First-principles data

[HSE06 ΔSCF on r2SCAN+rVV10 geometries] hydroxylated monoclinic HfO2(-111), with 2.3 terminal OH and 2.3 bridging OH per nm², C atom (bonded to 2 H and 2 F) of intact adsorbed CH2F2, coverage 0.76 per nm² (remark: not checked against measurements; less sure, as electrons probably drifted into a level that the hole pulls down): C 1s core-level shift relative to C bonded to 2 H and 2 F in gas-phase CH2F2 = -1.09 eV
[r2SCAN ΔSCF on r2SCAN+rVV10 geometries] α-cristobalite SiO2(101) surface with 4.9 single silanol groups per nm², C atom (in C12H14O3Y; bonded to H, 2 C and Y; one of 6 alike) of the adsorbed product of the step O-Y(MeCp)2* + O3 → O-Y(MeCp)(MeCpO3)* (earlier: Y(MeCp)3 binds at O-H and loses MeCp as MeCpH), θ = 0.61 nm⁻² (remark: not checked against measurements; the product may have lower forms): core-level C 1s binding-energy shift (relative to C bonded to H, 2 C and Y in gaseous Y(MeCp)3, C-C 1.41 Å, C-Y 2.72 Å) = -0.18 eV, initial-state part of the C 1s shift (relative to C bonded to H, 2 C and Y in gaseous Y(MeCp)3, C-C 1.41 Å, C-Y 2.72 Å) = 0.28 eV, final-state (screening) part of the C 1s shift (relative to C bonded to H, 2 C and Y in gaseous Y(MeCp)3, C-C 1.41 Å, C-Y 2.72 Å) = -0.46 eV